DFT results

B2 cobalt monosilicide, -0.75% biaxial strain parallel to (001) | r2SCAN | highest spin moment of any atom 0.956 μ_B | ΔE vs. the undeformed cell 1.456 meV atom⁻¹ | mean biaxial stress (tension positive) -2.473 GPa
NaNdSe2 (R-3m, #166) | PBEsol | highest spin moment of any atom 2.942 μ_B
LiCo2GaS4 (I-42m, #121) | mBJ | highest spin moment of any atom 2.566 μ_B
Mg3Mn3Se4Te2 (P3m1, #156), (0001)-plane biaxial strain: +3%, cell clamped out of plane | HSE06 (remark: not the ground state) | highest spin moment of any atom 4.649 μ_B | ΔE vs. the undeformed cell 15.86 meV atom⁻¹ | mean biaxial stress (tension positive) 2.794 GPa
AgScMnCl6 (P312) | LDA | highest spin moment of any atom 4.274 μ_B
InMnGaF6 (P312, #149), (0001)-plane biaxial strain: +3%, cell clamped out of plane | PBEsol+U | highest spin moment of any atom 4.691 μ_B
nickel gallium sulfide (I-4, #82) | r2SCAN+rVV10 | highest spin moment of any atom 1.329 μ_B
TiNiGe (F-43m, #216), at the lattice parameters of TiNiSn | rSCAN | highest spin moment of any atom 0.000 μ_B